Calculated properties

We ran r²SCAN on AuMoPt$_{2}$ (P4/mmm, tetragonal) and found that its ⟨q$_{Bader}$⟩(Mo) is 1.03 e, its ⟨q$_{Bader}$⟩(Pt) is -0.48 e and its ⟨q$_{Bader}$⟩(Au) is -0.06 e. We ran r2SCAN+rVV10 on Cs2NaVS4 (P21/m) and found that its ⟨q$_{Bader}$⟩(Cs) is 0.82 e, its ⟨q$_{Bader}$⟩(Na) is 0.86 e, its ⟨q$_{Bader}$⟩(V) is 1.63 e and its ⟨q$_{Bader}$⟩(S) is -1.03 e. When Co$_{5}$Hf$_{6}$Rh (C2/m, monoclinic) is calculated with r²SCAN, the ⟨q$_{Bader}$⟩(Hf) is 1.43 e, the ⟨q$_{Bader}$⟩(Co) is -1.40 e and the ⟨q$_{Bader}$⟩(Rh) is -1.57 e. When C$_{17}$H$_{11}$BCl$_{2}$F$_{2}$N$_{2}$O$_{2}$ (P$\bar{1}$, triclinic) is calculated with r2SCAN+rVV10, the ⟨q$_{Bader}$⟩(C) is 0.24 e, the ⟨q$_{Bader}$⟩(H) is 0.09 e, the ⟨q$_{Bader}$⟩(B) is 2.43 e, the ⟨q$_{Bader}$⟩(O) is -1.19 e, the ⟨q$_{Bader}$⟩(N) is -1.50 e and the ⟨q$_{Bader}$⟩(Cl) is -0.16 e. When Ac3PaP2N8 (P-3m1) is calculated with r²SCAN, the ⟨q$_{Bader}$⟩(Ac) is 2.12 e, the ⟨q$_{Bader}$⟩(Pa) is 2.59 e, the ⟨q$_{Bader}$⟩(P) is 3.51 e and the ⟨q$_{Bader}$⟩(N) is -1.99 e. We ran r²SCAN on AcAs$_{2}$ClO$_{6}$ (C2/c, monoclinic) and found that its ⟨q$_{Bader}$⟩(Ac) is 2.41 e, its ⟨q$_{Bader}$⟩(As) is 2.85 e, its ⟨q$_{Bader}$⟩(O) is -1.23 e and its ⟨q$_{Bader}$⟩(Cl) is -0.77 e. We ran r²SCAN on Ti3Pd7 (C2/m) and found that its ⟨q$_{Bader}$⟩(Ti) is 1.51 e and its ⟨q$_{Bader}$⟩(Pd) is -0.65 e. We ran r2SCAN+U+rVV10 on FeH$_{10}$N$_{4}$O$_{8}$S$_{2}$ (P$\bar{1}$, triclinic) and found that its ⟨q$_{Bader}$⟩(Fe) is 1.53 e, its ⟨q$_{Bader}$⟩(N) is -0.80 e, its ⟨q$_{Bader}$⟩(H) is 0.50 e, its ⟨q$_{Bader}$⟩(S) is 4.07 e and its ⟨q$_{Bader}$⟩(O) is -1.43 e. When CoPt$_{3}$ (Cmmm, orthorhombic) is calculated with r²SCAN, the ⟨q$_{Bader}$⟩(Co) is 0.70 e and the ⟨q$_{Bader}$⟩(Pt) is -0.23 e. We ran r²SCAN on Ba$_{5}$N$_{5}$P (C2/m, monoclinic) and found that its ⟨q$_{Bader}$⟩(Ba) is 1.27 e, its ⟨q$_{Bader}$⟩(P) is 3.40 e and its ⟨q$_{Bader}$⟩(N) is -1.95 e. We ran r²SCAN on B$_{4}$Nb$_{3}$W (Pm, monoclinic) and found that its ⟨q$_{Bader}$⟩(Nb) is 1.17 e, its ⟨q$_{Bader}$⟩(W) is 0.60 e and its ⟨q$_{Bader}$⟩(B) is -1.03 e. We ran r²SCAN on AlHf$_{6}$Zr (Amm2, orthorhombic) and found that its ⟨q$_{Bader}$⟩(Hf) is 0.09 e, its ⟨q$_{Bader}$⟩(Zr) is 0.47 e and its ⟨q$_{Bader}$⟩(Al) is -1.03 e.